| formula | space group | expt. | functional | result |
|---|---|---|---|---|
| Sc2Ba3O5Te | P4/mmm, tetragonal | - | HSE06 hybrid DFT | calculated least direct gap 2.70 eV; density 5.65 g/cm³; energy above competing phases -5 meV/atom |
| Ba8CaTe3O18 | P21/c | - | r2SCAN meta-GGA | static permittivity 19.5 |
| Na2SrSnSe4 | Fmm2 | - | r²SCAN+rVV10 | static permittivity 14.0 |
| potassium lead tantalum oxide KPb2Ta3O10 | P4/mmm, tetragonal | - | r2SCAN meta-GGA | electronic permittivity by r2SCAN 4.58 |
| calcium manganese arsenide CaMn5As4 | C2/m, monoclinic | - | r2SCAN meta-GGA | net moment 0.00 μB/atom |
| PtCu3H | Pm-3m | - | r2SCAN meta-GGA | density 12.30 g/cm³; energy above competing phases 126 meV/atom; cohesive energy 3.94 eV/atom; states at Fermi level 0.28 per eV per atom |
| SnSO4 | C2, monoclinic | SnSO4 (orthorhombic, Pnma): density 4.15 g/cm³ (298 K) | r²SCAN+rVV10 | density 4.12 g/cm³; cohesive energy 4.49 eV/atom |
| CaLi4N3H3 | Imm2, orthorhombic | - | HSE06 hybrid DFT | calculated least direct gap 3.74 eV |
| Sm2OSF2 | P6_3/m, hexagonal | - | r2SCAN meta-GGA | energy of formation -3.78 eV/atom |
| MnBaAsF | P4/nmm, tetragonal | - | HSE06 hybrid DFT | calculated band gap 1.84 eV |
| YCrF6 | R-3 | - | r²SCAN+U | volume 10.7 Å³/atom |
| calcium titanium oxide CaTiO3 | P4/mbm, tetragonal | CaTiO3 (Pnma): band gap 3.4 eV (n-type) | DD-r²SCANH | calculated band gap 3.86 eV |
| AlZn4PS4 | I-4, tetragonal | - | r2SCAN meta-GGA | energy of formation -0.91 eV/atom |
| manganese niobium oxide MnNbO4 | I4_1md, tetragonal | - | r²SCAN+rVV10 | net moment 0.67 μB/atom |
| calcium lanthanum platinum antimonide CaLaPt2Sb2 | P-3m1, trigonal | - | r2SCAN meta-GGA | calculated band gap 0.00 eV |
| Ca2Pd | Fm-3m | - | anisotropic Eliashberg theory in PBEsol | superconducting temperature by anisotropic Eliashberg theory 0.0 K |